DFT results

An In atom (bonded to 6 O at 2.05 to 2.40 Å) in glassy In₂O₃ (defect-free quenched configuration #1) was studied in HSE06 on r2SCAN geometries (remark: such values missed their lab check, which had only other elements; a learned potential made the glass), where its ¹¹⁵In quadrupolar coupling constant C_Q equals -191 MHz.
A Ga atom (neighbours O at 1.82, 1.82 and 1.88 Å; nearest metal In at 3.01 Å; 1.71 Å from the defect) with the most spin in its sphere at an O vacancy (charge +1; the missing O was bonded to 2 In and 2 Ga; nearest metals Ga at 1.7 Å, In at 2.0 Å, In at 2.4 Å, Ga at 2.5 Å and Ga at 3.4 Å) in amorphous ternary oxide containing indium and gallium in a mole ratio of 1 to 2 was studied in r²SCAN (remark: not checked against measurements; a learned potential made the glass; this method's Ga and In couplings were 30 to 70% too small in two measured radicals; the isotropic part lacks core polarization; this form is never the stable one in HSE06), where its isotropic ⁶⁹Ga hyperfine interaction A_iso equals 1074 MHz, its ⁶⁹Ga hyperfine tensor principal component with the smallest absolute value equals 1010 MHz, its ⁶⁹Ga hyperfine coupling Ayy (intermediate-magnitude principal value) equals 1013 MHz and its principal ⁶⁹Ga HFCC (largest in magnitude) equals 1199 MHz.
gaseous MoO2(NEtMe) (name: (ethylmethylamido)dioxomolybdenum) was studied in ωB97M-V//ωB97X-D3(BJ), where its Mo 4d component of the MO emptied upon vertical ionization equals 60 %, its Mo 5s component of the MO emptied upon vertical ionization equals 18 %, its O 2p component of the MO emptied upon vertical ionization equals 16 %, its weight of the vertical-ionisation hole orbital outside the span of the occupied free-atom shells equals 4 % and its RMS radius of the vertically ionized orbital equals 1.4 Å.
In in place of one Ru atom 0.2 Å below the Ru/Si-terminated CsCl-type RuSi(110) surface (In relaxes off the site) was studied in r2SCAN+rVV10 on rescaled rev-vdW-DF2 geometries (remark: the same calculation in rev-vdW-DF2 missed its lab check on pure metals), where its ΔE for host + InH₃(g) → host with In in place of one Ru + 3/2 H₂(g) + Ru(s) equals -0.78 eV and its energy of the impurity at this site relative to the same kind of site 4.2 Å deep (negative means more stable here) equals -3.54 eV.